Computed values

Calculations on CaCo2Zn (R3m) with r²SCAN yield an abs. cross section per particle volume (small sphere in water, 400–700 nm) of 16 μm²/μm³ and an abs. cross section per particle volume (small sphere in water, 700–1350 nm) of 6.6 μm²/μm³.

Calculations on Sr2PdZn6 (P-3m1) with r²SCAN yield an abs. cross section per particle volume (small sphere in water, 400–700 nm) of 21 μm²/μm³ and an abs. cross section per particle volume (small sphere in water, 700–1350 nm) of 3.5 μm²/μm³.

With r²SCAN, we obtain for CoRu2Al3 (P4/mmm) an abs. cross section per particle volume (small sphere in water, 400–700 nm) of 22 μm²/μm³ and an abs. cross section per particle volume (small sphere in water, 700–1350 nm) of 7.6 μm²/μm³.

Calculations on BaFeGa3 (Pm-3m) with r²SCAN yield an abs. cross section per particle volume (small sphere in water, 400–700 nm) of 11 μm²/μm³ and an abs. cross section per particle volume (small sphere in water, 700–1350 nm) of 3.4 μm²/μm³.

With r²SCAN, we obtain for Zr5SiBi3 (P63/mcm) an abs. cross section per particle volume (small sphere in water, 400–700 nm) of 15 μm²/μm³ and an abs. cross section per particle volume (small sphere in water, 700–1350 nm) of 4.1 μm²/μm³.

Calculations on ordered Pd3Ga0.75Al0.25 (P4/mmm) with r²SCAN yield an abs. cross section per particle volume (small sphere in water, 400–700 nm) of 13 μm²/μm³ and an abs. cross section per particle volume (small sphere in water, 700–1350 nm) of 4.8 μm²/μm³.

Calculations on Cu3Au4Al2 (C2/m) with r²SCAN yield an abs. cross section per particle volume (small sphere in water, 400–700 nm) of 26 μm²/μm³ and an abs. cross section per particle volume (small sphere in water, 700–1350 nm) of 1.8 μm²/μm³.

With r²SCAN, we obtain for Zr5In2Si2 (Cmce) an abs. cross section per particle volume (small sphere in water, 400–700 nm) of 14 μm²/μm³ and an abs. cross section per particle volume (small sphere in water, 700–1350 nm) of 5.2 μm²/μm³.

Calculations on Ba5In3Ga2Sn (P-6m2) with r²SCAN yield an abs. cross section per particle volume (small sphere in water, 400–700 nm) of 16 μm²/μm³ and an abs. cross section per particle volume (small sphere in water, 700–1350 nm) of 4.5 μm²/μm³.

Calculations on CeRh3B2 (P6/mmm) with r²SCAN yield an abs. cross section per particle volume (small sphere in water, 400–700 nm) of 14 μm²/μm³ and an abs. cross section per particle volume (small sphere in water, 700–1350 nm) of 4.3 μm²/μm³.

With r2SCAN+rVV10, we obtain for LaAgBi2 (P4/nmm) an abs. cross section per particle volume (small sphere in water, 400–700 nm) of 13 μm²/μm³ and an abs. cross section per particle volume (small sphere in water, 700–1350 nm) of 6.8 μm²/μm³.

Calculations on WCo3 (P-6m2) with r²SCAN yield an abs. cross section per particle volume (small sphere in water, 400–700 nm) of 9.7 μm²/μm³ and an abs. cross section per particle volume (small sphere in water, 700–1350 nm) of 2.5 μm²/μm³.